Relaxed structures from a DFT study of an N vacancy near the interface of SiO2 on the polar faces of GaN

They can include metastable forms and reference structures, such as a clean host or a free molecule. Learned potentials proposed many of the starting structures, and made any amorphous part.

A periodic cell (Ga79H6N74O73Si33, charge +2, net moment 1 μB), relaxed in HSE06:
265
Lattice="11.4786 0 0 -0.4415 11.4701 0 0.483 -0.349 25.1699" pbc="T T T"
N 2.286 8.885 0.39
N 8.55 7.112 0.458
N 3.328 5.819 0.604
O 5.567 8.057 0.631
N 4.543 11.145 0.62
N 9.443 4.154 0.718
N 6.317 4.837 0.692
N 0.204 6.473 0.683
N 7.632 10.273 0.737
N 1.847 0.484 0.798
N 10.256 1.135 0.815
N 1.028 3.469 0.798
N 10.677 9.547 0.765
N 4.119 2.737 0.929
N 7.199 1.909 0.956
Ga 10.335 7.705 1.247
Ga 3.976 9.411 1.247
Ga 1.938 7.09 1.26
Ga 0.983 10.112 1.296
Ga 3.641 0.931 1.383
Ga 2.782 4.036 1.362
Ga 11.186 4.752 1.381
Ga 8.068 5.378 1.362
Ga 5.054 6.124 1.397
Ga 7.362 8.474 1.365
Ga 9.399 10.847 1.423
Ga 6.725 0.1 1.454
Ga 0.507 1.703 1.455
Ga 8.986 2.399 1.464
Ga 5.881 3.156 1.552
N 1.919 7.047 3.224
N 10.268 7.758 3.216
N 4.1 9.313 3.195
N 1.016 10.07 3.243
N 3.664 0.896 3.324
N 2.776 3.994 3.3
N 11.164 4.725 3.31
N 8.078 5.468 3.285
N 5.011 6.246 3.297
N 7.223 8.515 3.268
N 9.399 10.827 3.347
N 6.75 0.104 3.365
N 0.564 1.676 3.367
N 8.963 2.425 3.388
N 5.869 3.191 3.439
Ga 0.142 6.519 3.916
Ga 5.429 8.044 3.924
Ga 2.342 8.816 3.932
Ga 10.736 9.536 3.931
Ga 1.89 0.378 3.962
Ga 10.288 1.143 4.022
Ga 7.197 1.898 4.03
Ga 4.074 2.692 4.007
Ga 1.016 3.465 3.979
Ga 9.409 4.215 3.993
Ga 6.329 4.983 4.021
Ga 3.221 5.768 3.952
Ga 8.539 7.24 3.966
Ga 7.644 10.304 3.997
Ga 4.531 11.083 3.983
N 1.89 0.376 5.899
N 7.177 1.909 5.945
N 4.077 2.691 5.939
N 1.007 3.452 5.901
N 9.384 4.231 5.919
N 6.313 4.995 5.938
N 3.236 5.756 5.881
N 0.137 6.515 5.867
N 8.517 7.264 5.901
N 5.432 8.044 5.876
N 2.352 8.824 5.875
N 10.747 9.549 5.872
N 7.641 10.313 5.925
N 4.542 11.086 5.919
N 10.289 1.146 5.951
Ga 11.163 4.722 6.541
Ga 1.914 7.033 6.511
Ga 10.283 7.785 6.547
Ga 6.757 0.121 6.579
Ga 3.644 0.89 6.56
Ga 0.595 1.667 6.57
Ga 8.947 2.438 6.551
Ga 5.858 3.207 6.573
Ga 2.751 3.989 6.566
Ga 8.066 5.495 6.613
Ga 4.988 6.266 6.584
Ga 7.194 8.535 6.581
Ga 4.114 9.303 6.576
Ga 1.014 10.076 6.575
Ga 9.422 10.807 6.559
N 1.932 7.037 8.428
N 6.766 0.129 8.52
N 3.641 0.894 8.498
N 0.608 1.662 8.514
N 8.925 2.444 8.465
N 5.845 3.22 8.504
N 2.719 4.003 8.494
N 11.147 4.706 8.472
N 4.992 6.265 8.532
N 10.269 7.79 8.486
N 7.201 8.546 8.529
N 4.13 9.306 8.535
N 1.017 10.084 8.539
N 9.44 10.8 8.492
N 8.037 5.498 8.559
Ga 10.273 1.163 9.022
Ga 0.163 6.511 9.012
Ga 7.166 1.939 9.138
Ga 4.05 2.719 9.069
Ga 9.378 4.211 9.142
Ga 2.337 8.789 9.143
Ga 4.545 11.125 9.127
Ga 1.907 0.388 9.234
Ga 0.977 3.45 9.2
Ga 3.217 5.765 9.186
Ga 8.517 7.275 9.206
Ga 5.464 8.019 9.213
Ga 10.753 9.533 9.218
Ga 7.677 10.331 9.17
Ga 6.265 4.977 9.254
N 10.235 1.178 10.89
N 3.987 2.752 10.946
N 0.222 6.514 10.873
N 7.124 1.953 11.077
N 9.356 4.203 11.075
N 3.228 5.76 11.103
N 2.377 8.797 11.083
N 7.744 10.364 11.107
N 4.534 11.147 11.101
N 0.894 3.424 11.212
N 8.511 7.266 11.171
N 5.486 8.051 11.218
N 10.792 9.48 11.244
N 1.929 0.4 11.278
N 6.213 4.953 11.26
Ga 4.13 9.338 11.476
Ga 11.101 4.841 11.62
Ga 6.801 0.155 11.694
Ga 3.747 1.043 11.738
Ga 0.432 1.564 11.712
Ga 8.922 2.409 11.664
Ga 5.717 3.114 11.73
Ga 10.348 7.589 11.681
Ga 9.54 10.903 11.678
Ga 2.715 3.992 11.791
Ga 8.017 5.449 11.78
Ga 1.896 6.997 11.785
Ga 7.274 8.616 11.881
Ga 1.097 10.027 11.919
Ga 4.91 6.272 11.97
O 10.613 6.058 13.065
O 10.963 0.336 13.176
O 4.873 2.061 13.21
H 2.731 3.915 13.318
H 1.681 6.946 13.299
O 6.646 -0.168 13.429
O 8.943 1.987 13.421
O 8.171 5.337 13.572
O 7.421 8.946 13.666
O 1.476 9.752 13.659
O 4.774 6.457 13.787
Si 9.826 0.93 14.247
Si 9.592 5.589 14.259
Si 7.082 10.359 14.385
O 8.503 11.122 14.734
Si 4.941 2.423 14.819
O 6.033 3.64 14.908
O 3.554 10.616 14.949
O 10.126 4.246 14.954
O 3.095 8.066 15.013
Si 2.363 9.502 14.963
Si 3.91 6.679 15.135
O 2.82 5.468 15.273
O 9.614 6.809 15.324
O 3.494 2.899 15.356
O 10.575 1.679 15.464
O 5.418 1.187 15.729
O 0.966 3.498 15.662
O 6.114 10.236 15.691
Si 10.881 3.205 15.923
Si 2.472 4.027 15.907
Si 4.748 11.066 15.949
O 7.362 5.817 16.085
Si 6.756 4.296 16.201
O 1.488 9.675 16.302
Si 8.507 6.922 16.481
O 4.771 6.747 16.554
O 7.884 3.274 16.727
O 8.156 8.493 16.706
O 10.441 9.868 16.875
O 5.615 4.42 17.35
O 10.342 3.35 17.464
O 2.57 4.182 17.49
Si 0.446 9.623 17.5
Si 8.974 9.636 17.519
O 4.263 10.782 17.47
O 8.042 10.943 17.719
Si 5.253 5.914 17.88
O 9.096 6.47 17.924
Si 8.821 3.192 18.049
O 0.54 8.192 18.277
O 0.806 10.803 18.569
O 6.58 6.397 18.745
O 8.587 1.808 18.834
Si 2.698 4.9 18.903
O 4.036 5.817 18.939
Si 4.852 -0.156 18.979
Si 7.966 0.334 18.999
O 8.358 4.334 19.116
Si 8.116 5.936 19.096
O 9.351 9.21 19.052
O 6.374 0.344 19.176
O 3.894 1.141 19.195
O 1.424 5.842 19.243
Si 0.977 7.352 19.584
O 2.804 3.654 19.911
O 4.028 10.085 20.005
Si 1.131 -0.15 20.093
Si 3.037 2.097 20.186
O 1.566 1.398 20.285
O 2.254 8.079 20.269
Si 9.356 10.112 20.397
O 8.098 11.112 20.364
O 8.6 6.542 20.527
O 11.198 7.273 20.636
O 10.663 11.039 20.611
Si 2.872 9.415 20.924
O 1.686 10.497 21.066
Si 9.735 7.41 21.282
O 3.925 2.194 21.544
O 9.261 8.944 21.516
O 5.235 0.021 22.389
O 3.298 8.986 22.476
Si 4.696 1.504 22.73
O 9.775 6.889 22.864
O 5.117 4.779 23.331
O 2.54 5.404 23.397
O 5.897 2.293 23.511
O 1.086 7.74 23.487
O 9.739 2.277 23.59
O 11.208 4.595 23.579
O 7.208 6.719 23.583
O 0.946 1.119 23.69
O 8.573 4.656 23.718
Si 2.268 8.772 23.739
O 6.677 9.209 23.691
O 9.547 10.537 23.682
O 4.608 7.211 23.775
O 1.608 10.245 23.821
O 7.64 0.114 23.926
O 3.547 1.157 23.876
Ga 0.887 5.972 23.896
Si 8.735 6.328 23.927
Ga 5.495 10.908 23.902
Ga 10.679 0.772 24.014
Ga 6.546 3.953 23.988
Si 3.977 5.658 23.984
Si 9.972 3.753 24.11
Si 6.084 7.723 24.099
Si 2.213 0.319 24.215
Si 8.057 10.276 24.186
H 1.479 3.068 24.949
H 11.123 9.256 24.915
H 7.669 1.485 25.103
H 4.688 2.36 25.086

A periodic cell (Ga79H6N74O73Si33, net moment 1 μB), relaxed in HSE06:
265
Lattice="11.4786 0 0 -0.4415 11.4701 0 0.483 -0.349 25.1699" pbc="T T T"
N 2.283 8.879 0.436
N 8.423 7.25 0.488
N 4.559 11.087 0.619
N 9.363 4.226 0.671
N 6.243 4.895 0.704
N 3.23 5.782 0.673
N 0.111 6.51 0.688
O 5.407 8.077 0.674
N 1.865 0.492 0.829
N 0.998 3.506 0.818
N 10.687 9.6 0.798
N 7.713 10.392 0.828
N 10.298 1.234 0.874
N 7.176 1.937 0.859
N 4.098 2.745 0.932
Ga 10.259 7.767 1.246
Ga 3.696 0.907 1.339
Ga 11.107 4.771 1.348
Ga 7.999 5.462 1.26
Ga 1.864 7.087 1.265
Ga 3.97 9.421 1.301
Ga 0.996 10.128 1.319
Ga 6.72 0.133 1.367
Ga 8.952 2.466 1.414
Ga 2.751 4.022 1.405
Ga 4.981 6.144 1.372
Ga 7.289 8.604 1.367
Ga 0.548 1.742 1.487
Ga 5.867 3.194 1.505
Ga 9.449 10.94 1.482
N 8.045 5.52 3.236
N 1.882 7.066 3.232
N 10.236 7.8 3.221
N 4.073 9.322 3.233
N 6.734 0.143 3.323
N 3.663 0.911 3.312
N 2.757 4.005 3.334
N 11.132 4.747 3.296
N 4.98 6.283 3.28
N 7.174 8.561 3.272
N 1.006 10.093 3.268
N 0.569 1.705 3.399
N 8.934 2.462 3.358
N 5.854 3.214 3.41
N 9.404 10.873 3.395
Ga 3.199 5.792 3.943
Ga 0.103 6.542 3.901
Ga 8.501 7.276 3.941
Ga 5.403 8.065 3.935
Ga 2.317 8.829 3.944
Ga 10.724 9.565 3.945
Ga 1.896 0.402 3.962
Ga 10.274 1.199 4.016
Ga 7.177 1.923 3.999
Ga 4.069 2.702 3.991
Ga 0.99 3.5 3.985
Ga 9.363 4.259 3.953
Ga 6.309 5.013 3.977
Ga 7.622 10.353 3.975
Ga 4.531 11.108 3.964
N 1.883 0.396 5.906
N 7.164 1.93 5.928
N 4.068 2.707 5.933
N 0.99 3.479 5.91
N 9.362 4.257 5.896
N 6.295 5.016 5.913
N 3.222 5.777 5.879
N 0.116 6.536 5.863
N 8.497 7.29 5.889
N 5.418 8.06 5.887
N 2.337 8.84 5.888
N 10.735 9.571 5.887
N 7.625 10.338 5.916
N 4.534 11.103 5.914
N 10.275 1.18 5.953
Ga 8.929 2.465 6.533
Ga 11.138 4.745 6.526
Ga 1.896 7.048 6.505
Ga 10.263 7.804 6.537
Ga 9.406 10.836 6.543
Ga 6.745 0.144 6.567
Ga 3.639 0.907 6.553
Ga 0.584 1.689 6.56
Ga 5.847 3.229 6.553
Ga 2.743 4.006 6.552
Ga 8.046 5.52 6.588
Ga 4.975 6.282 6.574
Ga 7.181 8.56 6.57
Ga 4.102 9.323 6.572
Ga 1.003 10.095 6.573
N 1.922 7.049 8.427
N 6.757 0.146 8.515
N 3.636 0.907 8.499
N 0.6 1.676 8.511
N 8.915 2.46 8.456
N 5.838 3.235 8.496
N 2.715 4.015 8.487
N 11.134 4.722 8.464
N 8.026 5.514 8.546
N 4.983 6.278 8.53
N 10.256 7.805 8.485
N 7.191 8.562 8.528
N 4.122 9.319 8.538
N 1.01 10.096 8.54
N 9.429 10.818 8.486
Ga 10.264 1.18 9.012
Ga 0.152 6.526 8.999
Ga 7.158 1.954 9.128
Ga 4.044 2.731 9.062
Ga 9.367 4.226 9.124
Ga 2.329 8.801 9.14
Ga 4.539 11.135 9.123
Ga 1.899 0.399 9.224
Ga 0.972 3.466 9.18
Ga 6.26 4.991 9.24
Ga 3.209 5.776 9.174
Ga 8.505 7.287 9.196
Ga 5.454 8.032 9.208
Ga 10.744 9.551 9.204
Ga 7.668 10.347 9.159
N 10.232 1.188 10.888
N 3.985 2.758 10.946
N 0.216 6.523 10.864
N 7.124 1.96 11.074
N 9.353 4.208 11.059
N 3.227 5.766 11.095
N 2.371 8.801 11.086
N 7.739 10.37 11.103
N 4.532 11.152 11.102
N 0.897 3.433 11.198
N 8.509 7.268 11.173
N 5.481 8.052 11.227
N 10.789 9.49 11.242
N 1.924 0.404 11.28
N 6.215 4.956 11.253
Ga 4.124 9.345 11.499
Ga 11.102 4.842 11.597
Ga 6.795 0.16 11.683
Ga 3.739 1.045 11.732
Ga 0.434 1.578 11.698
Ga 8.921 2.417 11.658
Ga 5.717 3.119 11.721
Ga 10.346 7.603 11.663
Ga 9.537 10.91 11.669
Ga 2.713 4 11.784
Ga 8.018 5.449 11.769
Ga 1.891 7 11.773
Ga 7.27 8.622 11.871
Ga 1.094 10.033 11.917
Ga 4.911 6.268 11.957
O 10.639 6.023 13.059
O 10.959 0.331 13.175
O 4.878 2.06 13.211
H 2.719 3.944 13.316
H 1.682 6.919 13.287
O 6.665 -0.141 13.431
O 8.96 2.008 13.426
O 8.197 5.29 13.56
O 7.422 8.958 13.661
O 1.467 9.742 13.668
O 4.788 6.352 13.79
Si 9.835 0.937 14.241
Si 9.615 5.565 14.243
Si 7.092 10.373 14.379
O 8.509 11.135 14.743
Si 4.955 2.411 14.815
O 6.062 3.613 14.903
O 3.159 8.046 14.925
Si 2.387 9.463 14.941
O 10.147 4.253 14.997
O 3.554 10.602 14.954
Si 3.934 6.646 15.126
O 9.621 6.817 15.274
O 3.512 2.9 15.354
O 2.824 5.465 15.356
O 10.592 1.677 15.463
O 5.411 1.172 15.737
O 0.985 3.491 15.719
O 6.126 10.235 15.686
Si 10.897 3.194 15.949
Si 2.497 4.004 15.959
O 7.377 5.817 16.048
Si 4.752 11.049 15.951
Si 6.784 4.292 16.182
O 1.549 9.535 16.311
Si 8.527 6.92 16.441
O 4.797 6.759 16.542
O 7.91 3.279 16.728
O 8.196 8.494 16.684
O 10.523 9.814 16.87
O 5.638 4.423 17.325
O 10.355 3.32 17.491
O 2.629 4.085 17.549
Si 0.517 9.546 17.518
Si 9.041 9.62 17.497
O 4.277 10.736 17.468
O 8.142 10.951 17.692
Si 5.285 5.918 17.858
O 9.129 6.44 17.866
Si 8.828 3.184 18.063
O 0.577 8.13 18.332
O 0.923 10.757 18.536
O 6.616 6.414 18.696
O 8.568 1.802 18.841
O 4.084 5.801 18.929
Si 4.901 -0.222 18.983
Si 8.027 0.293 18.992
Si 2.786 4.826 18.954
O 9.402 9.184 19.023
O 8.374 4.345 19.113
Si 8.149 5.951 19.06
O 6.439 0.222 19.154
O 4.007 1.114 19.194
O 1.498 5.757 19.276
Si 1.025 7.262 19.628
O 2.995 3.61 19.986
O 4.04 10.025 19.999
Si 1.22 -0.16 20.054
O 1.703 1.368 20.274
Si 3.197 2.037 20.258
O 2.295 8.008 20.298
O 8.172 11.069 20.344
O 8.613 6.623 20.449
Si 9.46 10.106 20.358
O 10.719 11.106 20.483
O 11.248 7.115 20.669
Si 2.891 9.364 20.942
O 1.69 10.431 21.054
Si 9.78 7.368 21.286
O 9.508 8.954 21.477
O 4.085 2.018 21.602
O 5.327 -0.158 22.459
O 3.305 8.956 22.487
Si 4.885 1.339 22.818
O 9.627 6.792 22.822
O 4.964 4.583 23.441
O 6.048 2.226 23.523
O 11.058 4.638 23.518
O 2.376 5.154 23.505
O 1.132 7.686 23.49
O 9.759 2.291 23.587
O 8.345 4.496 23.62
O 1.108 1.202 23.71
O 6.899 6.707 23.658
O 4.31 7.042 23.829
Si 2.294 8.731 23.777
O 8.238 8.676 23.797
O 1.65 10.224 23.85
Ga 5.552 10.27 23.767
O 9.839 10.728 23.785
O 7.193 11.098 23.784
O 3.688 1.052 23.937
Ga 6.594 3.983 23.913
Ga 0.779 5.931 23.901
Si 8.487 7.087 23.923
Si 9.778 3.829 24.022
Si 3.822 5.477 24.048
Ga 10.838 0.952 24.076
Si 5.724 7.801 24.05
Si 2.303 0.303 24.243
Si 8.41 10.202 24.232
H 7.601 1.554 25.005
H 1.484 3.088 24.968
H 11.13 9.366 24.953
H 4.649 2.398 25.087

A periodic cell (Ga79H6N74O73Si33, charge -2, net moment 1 μB), relaxed in HSE06:
265
Lattice="11.4786 0 0 -0.4415 11.4701 0 0.483 -0.349 25.1699" pbc="T T T"
N 8.338 7.292 0.512
N 2.464 8.781 0.535
N 9.354 4.225 0.675
N 6.238 4.843 0.724
N 3.094 5.658 0.693
N 0.078 6.502 0.72
N 4.594 11.213 0.707
N 10.758 9.572 0.814
N 1.895 0.432 0.857
N 10.318 1.208 0.901
N 7.204 1.957 0.907
N 0.968 3.447 0.856
N 7.757 10.433 0.864
N 4.085 2.721 0.993
Ga 4.95 6.244 1.149
Ga 7.972 5.486 1.24
Ga 10.188 7.765 1.242
Ga 1.87 7.061 1.296
Ga 4.359 9.344 1.268
Ga 1.124 10.028 1.301
Ga 6.779 0.162 1.435
Ga 3.698 0.892 1.422
Ga 8.982 2.465 1.424
Ga 11.1 4.754 1.359
Ga 6.939 8.707 1.42
Ga 0.57 1.678 1.496
Ga 5.86 3.189 1.535
Ga 2.72 3.967 1.462
Ga 9.489 10.897 1.491
N 8.053 5.522 3.237
N 4.977 6.298 3.189
N 10.248 7.789 3.236
N 11.136 4.734 3.316
N 1.887 7.05 3.265
N 4.096 9.341 3.3
N 1.028 10.072 3.279
N 6.763 0.15 3.383
N 3.67 0.907 3.379
N 0.587 1.686 3.419
N 8.953 2.459 3.38
N 5.858 3.211 3.444
N 2.757 3.987 3.385
N 7.218 8.574 3.374
N 9.433 10.865 3.418
Ga 6.29 5.043 3.926
Ga 3.234 5.794 3.912
Ga 0.113 6.535 3.9
Ga 8.509 7.283 3.94
Ga 5.421 8.063 3.919
Ga 2.356 8.825 3.934
Ga 10.751 9.55 3.94
Ga 1.904 0.373 3.977
Ga 10.29 1.188 4.019
Ga 7.191 1.932 4.018
Ga 4.077 2.696 4.02
Ga 0.989 3.485 3.998
Ga 9.36 4.264 3.953
Ga 7.654 10.344 4.004
Ga 4.55 11.093 3.989
N 1.89 0.387 5.928
N 0.991 3.473 5.929
N 9.365 4.257 5.906
N 6.295 5.024 5.893
N 3.236 5.775 5.87
N 0.124 6.53 5.875
N 8.511 7.282 5.909
N 5.426 8.049 5.896
N 2.345 8.833 5.896
N 10.748 9.564 5.897
N 4.549 11.106 5.943
N 10.285 1.177 5.967
N 7.174 1.937 5.951
N 4.074 2.705 5.963
N 7.641 10.345 5.952
Ga 8.94 2.466 6.535
Ga 5.856 3.242 6.545
Ga 2.749 4.013 6.545
Ga 11.141 4.745 6.526
Ga 1.91 7.045 6.498
Ga 10.271 7.799 6.538
Ga 9.422 10.829 6.548
Ga 6.754 0.146 6.579
Ga 3.651 0.899 6.564
Ga 0.594 1.681 6.566
Ga 8.042 5.52 6.579
Ga 4.982 6.285 6.573
Ga 7.184 8.555 6.564
Ga 4.113 9.314 6.565
Ga 1.018 10.08 6.578
N 1.931 7.049 8.425
N 6.762 0.146 8.525
N 3.641 0.901 8.509
N 0.603 1.674 8.521
N 8.921 2.462 8.462
N 5.842 3.242 8.494
N 2.716 4.016 8.487
N 11.137 4.723 8.47
N 8.026 5.512 8.547
N 4.985 6.279 8.53
N 10.262 7.803 8.491
N 7.191 8.562 8.527
N 4.128 9.314 8.516
N 1.021 10.091 8.545
N 9.442 10.817 8.495
Ga 10.265 1.179 9.01
Ga 4.048 2.729 9.049
Ga 0.166 6.53 8.995
Ga 7.158 1.954 9.121
Ga 9.367 4.23 9.123
Ga 7.671 10.344 9.149
Ga 4.54 11.103 9.144
Ga 1.906 0.391 9.215
Ga 0.975 3.467 9.175
Ga 6.256 4.999 9.239
Ga 3.216 5.78 9.171
Ga 8.501 7.292 9.186
Ga 5.439 8.049 9.234
Ga 2.362 8.804 9.164
Ga 10.757 9.548 9.201
N 10.229 1.189 10.888
N 3.98 2.762 10.936
N 0.218 6.521 10.863
N 7.128 1.97 11.066
N 9.354 4.213 11.062
N 3.227 5.764 11.094
N 2.379 8.8 11.074
N 7.739 10.375 11.094
N 4.538 11.149 11.08
N 0.894 3.433 11.197
N 8.515 7.272 11.169
N 5.491 8.042 11.197
N 10.789 9.496 11.236
N 1.92 0.402 11.272
N 6.214 4.957 11.253
Ga 11.103 4.849 11.593
Ga 10.349 7.612 11.636
Ga 6.774 0.158 11.652
Ga 3.753 1.024 11.671
Ga 0.437 1.574 11.676
Ga 8.916 2.42 11.653
Ga 5.714 3.122 11.708
Ga 9.531 10.907 11.66
Ga 2.716 4.005 11.777
Ga 8.015 5.457 11.759
Ga 1.906 7.027 11.761
Ga 7.243 8.623 11.847
Ga 4.915 6.302 11.94
Ga 4.122 9.343 11.866
Ga 1.119 10.011 11.904
O 10.638 6.028 13.064
O 10.948 0.334 13.175
O 4.878 2.098 13.201
H 2.699 3.931 13.309
H 1.683 6.908 13.275
O 6.718 -0.044 13.42
O 8.981 2.041 13.429
O 8.187 5.314 13.557
O 7.423 9.002 13.635
O 1.391 9.739 13.685
O 4.765 6.373 13.788
Si 9.831 0.948 14.239
Si 9.605 5.583 14.239
Si 7.082 10.412 14.354
Si 4.946 2.439 14.797
O 8.502 11.157 14.763
O 6.047 3.645 14.905
Si 2.347 9.48 14.937
O 10.128 4.272 15.004
O 3.124 8.066 14.976
O 3.483 10.652 14.98
Si 3.911 6.67 15.119
O 3.503 2.922 15.35
O 2.801 5.483 15.342
O 9.604 6.831 15.279
O 10.587 1.689 15.466
O 6.085 10.254 15.639
O 5.401 1.199 15.717
O 0.97 3.505 15.703
Si 10.883 3.209 15.943
Si 2.481 4.023 15.942
Si 4.721 11.078 15.929
O 7.354 5.84 16.048
Si 6.766 4.314 16.185
O 1.5 9.546 16.311
Si 8.505 6.94 16.441
O 4.774 6.759 16.542
O 7.898 3.302 16.722
O 8.167 8.514 16.674
O 10.476 9.864 16.87
O 5.624 4.432 17.334
O 10.344 3.339 17.487
O 2.6 4.111 17.532
Si 0.466 9.548 17.514
Si 8.995 9.65 17.493
O 4.277 10.782 17.454
O 8.08 10.97 17.685
Si 5.254 5.925 17.863
O 9.094 6.463 17.871
Si 8.815 3.205 18.058
O 0.463 8.11 18.291
O 0.898 10.724 18.56
O 6.583 6.423 18.702
O 8.56 1.82 18.829
Si 2.733 4.849 18.942
O 4.045 5.807 18.927
Si 4.872 -0.18 18.972
Si 7.995 0.321 18.994
O 9.348 9.209 19.015
O 8.353 4.362 19.104
Si 8.119 5.969 19.069
O 6.408 0.282 19.16
O 3.974 1.156 19.181
O 1.441 5.775 19.251
Si 0.949 7.28 19.603
O 2.916 3.627 19.968
O 4.006 10.058 19.951
Si 1.2 -0.18 20.078
Si 3.137 2.056 20.247
O 2.229 8.062 20.186
O 1.657 1.363 20.251
O 8.147 11.098 20.338
Si 9.421 10.113 20.364
O 8.582 6.626 20.458
O 10.696 11.092 20.492
O 11.199 7.13 20.677
Si 2.884 9.357 20.909
O 1.693 10.443 21.079
Si 9.732 7.371 21.326
O 9.46 8.96 21.47
O 4.01 2.063 21.596
O 3.398 8.853 22.346
O 5.3 -0.093 22.463
Si 4.817 1.396 22.812
O 9.559 6.826 22.858
O 5.991 2.255 23.511
O 4.935 4.627 23.514
O 10.972 4.687 23.49
O 2.219 4.829 23.548
O 1.309 7.582 23.522
O 9.878 2.251 23.599
O 8.316 4.337 23.57
O 6.892 6.613 23.587
O 1.14 0.926 23.663
O 3.935 6.901 23.699
O 7.682 -0.273 23.818
Si 2.618 8.49 23.784
O 8.152 8.722 23.771
O 9.84 10.669 23.801
Ga 0.758 5.886 23.941
O 2.021 10.059 23.926
O 3.667 1.093 23.957
Si 9.767 3.789 24.021
Ga 6.575 3.972 23.969
Si 8.407 7.16 23.959
Ga 5.524 10.619 23.952
Ga 10.881 0.871 24.11
Si 3.624 5.296 24.089
O 5.432 8.799 24.187
Si 2.387 0.154 24.263
Si 5.51 7.206 24.277
Si 8.391 10.21 24.278
H 1.501 3.08 25.005
H 11.191 9.333 24.969
H 7.637 1.549 25.056
H 4.613 2.35 25.148
